Simulation summary

| crystal | space group | case | functional | result |
|---|---|---|---|---|
| Al2Lu | Fd-3m | on the lattice of YAl2 | PBE | mean distance to the nearest neighbour 2.944 Å; mean distance from the Lu site to its 16 nearest neighbours 3.301 Å |
| As2P5Br3 | Cm | on the lattice of As2P5Cl3 | PBE+D3(BJ) | mean distance to the nearest neighbour 2.423 Å; mean distance from the Br site to its 2 nearest neighbours 2.703 Å |